When SnGeSi₁₄ (space group No. 111) (uniaxially strained by -4.5% along [100], zero transverse strain) is calculated with PET-MAD-S 1.6 (machine-learned potential), the E(ε) − E(0) is 17.90 meV per atom and the tension-positive uniaxial stress is -6.166 GPa.
We ran PBE+D3(BJ) on SnCdTe₂ (tin cadmium telluride) (space group No. 160) (strained +3% in shear between [11̄00] and [112̄0]) and found that its E(ε) − E(0) is 1.185 meV per atom and its τ is 0.370 GPa.
We ran MACE-MPA-0 (machine-learned potential) on Hg₄Zn₄S₅Se₃ (space group No. 8) (+1% [100] uniaxial strain) and found that its E(ε) − E(0) is 0.459 meV per atom and its tension-positive uniaxial stress is 0.597 GPa.
We ran SevenNet-0+D3(BJ) (machine-learned potential) on In₆AlPAs₆ (space group No. 8) (under biaxial strain of +1% in the (010) plane) and found that its E(ε) − E(0) is 1.436 meV per atom and its direction-averaged in-plane stress σip (positive for tension) is 0.847 GPa.
When Hf₃Zr₄N₇ (hafnium zirconium nitride) (space group No. 12) (under biaxial strain of +1% in the (100) plane) is calculated with PET-OMat-S (machine-learned potential), the E(ε) − E(0) is 3.059 meV per atom and the direction-averaged in-plane stress σip (positive for tension) is 4.055 GPa.
When a two-dimensional structure of SnZrS₂Te₂ (biaxial in-plane strain ε = +0.75%) is calculated with PET-MAD-S 1.6 (machine-learned potential), the E(ε) − E(0) is 1.040 meV per atom and the mean in-plane stress (σxx + σyy)/2 (negative in compression) is 0.505 N/m.
When SrCaO2 (space group R-3m) (-2.4% uniaxial strain along [0001]) is calculated with MACE-MPA-0 (machine-learned potential), the E(ε) − E(0) is 4.521 meV per atom and the tension-positive uniaxial stress is -3.765 GPa.
When MgZnHgTe3 (space group Imm2) (-2% biaxial strain in the (001) plane) is calculated with SevenNet-l3i5+D3(BJ) (machine-learned potential), the E(ε) − E(0) is 2.926 meV per atom and the direction-averaged in-plane stress σip (positive for tension) is -0.742 GPa.
We ran EAM (force field) on AlW2Mo3 (space group Pm) (+2% biaxial strain in the (100) plane) and found that its E(ε) − E(0) is 15.56 meV per atom and its direction-averaged in-plane stress σip (positive for tension) is 7.660 GPa.
When Sc₂H₃P₃O₉ (space group No. 176) (under biaxial strain of +1.5% in the (0001) plane) is calculated with DFT-PBE, the E(ε) − E(0) is 0.649 meV per atom and the direction-averaged in-plane stress σip (positive for tension) is 0.502 GPa.
When GaAl₆As₆Sb (space group No. 160) (under biaxial strain of -1% in the (0001) plane) is calculated with PET-OMat-S+D3(BJ) (machine-learned potential), the E(ε) − E(0) is 2.213 meV per atom and the direction-averaged in-plane stress σip (positive for tension) is -1.507 GPa.
When cuprite (cuprous oxide) (uniaxially strained by +4.5% along [110], zero transverse strain) is calculated with rigid-ion Morse (force field), the E(ε) − E(0) is 10.23 meV per atom and the tension-positive uniaxial stress is 5.494 GPa.